Simulation summary

When Rh4NbV3O16 (P1) is calculated with r2SCAN+U with the gap of HSE06, with independent particles, the imaginary part of the film's refractive index at 365 nm is 1.59 and the film refractive index at 365 nm is 2.74.